First-principles data

DFT-r2SCAN gives the neutral He interstitial (Heᵢ) in CaLaGaSi (space group Amm2) (28-atom cell, chemical potentials of the pure elements) a defect formation energy of 1.0 eV.